{"formula": "α-alane (AlH3)", "case": "ε_biax = -2.4% in the (0001) plane", "xc": "PBE", "lowest zone-center optical phonon frequency (negative if imaginary) [cm-1]": 302.1}
{"formula": "Mo2SSe3", "sg": "P3m1", "case": "+1.5% biaxial strain in the (0001) plane", "xc": "SevenNet-0+D3(BJ) (machine-learned potential)", "strain energy per atom [meV/atom]": 5.818, "average in-plane normal stress (+ tensile, − compressive) [GPa]": 3.166}
{"formula": "CoNi3Ge2Si2", "sg": "Pm", "xc": "r2SCAN", "DOS within ~0.2 eV of E_F [states/eV per atom]": 0.261}
{"formula": "Fe", "sg": "I4/mmm", "xc": "vdW-DF-C09", "DOS within ~0.4 eV of E_F [states/eV per atom]": 1.293, "maximum site-projected spin moment [μ_B]": 1.445, "measured": "Fe (γ, Fm-3m): ordered moment = 0.7 μB (for Fe, neutron diffraction)"}
{"formula": "ordered GeS0.5Se0.5", "sg": "Pmn21", "xc": "LDA", "formation energy per atom [eV atom⁻¹]": -0.30}
{"formula": "TiTaNb2Ru4", "sg": "Amm2", "xc": "PBEsol", "DOS within ~0.2 eV of E_F [states/eV per atom]": 0.933}
{"formula": "HInO2", "sg": "Pmn21", "case": "-1.5% uniaxial strain along [001]", "xc": "PBEsol", "remark": "doubtful", "m_h* (harmonic average over directions) [m_e]": 1.105}
{"formula": "ScGa2AlO6", "sg": "R3", "xc": "PBEsol", "m_h* (harmonic average over directions) [m_e]": 2.048}